{"formula": "clean InAs (111)B substrate with the (2×2) surface structure", "case": "neutral P atom on As's site, 1.92 nm² slab cell", "xc": "rev-vdW-DF2//r2SCAN+rVV10", "remark": "r2SCAN+rVV10 missed its lab check", "5th-layer-to-adatom segregation energy (negative if favourable) [eV]": 0.17, "segregation energy from the fifth atomic layer to an adatom-bearing site in the top atomic layer (negative if favorable) [eV]": 0.02, "energy change on moving the solute from the fifth atomic layer to a threefold top-layer site (negative if favourable) [eV]": 0.19, "E_seg (atomic layer 5 → 3, negative if favorable) [eV]": -0.06}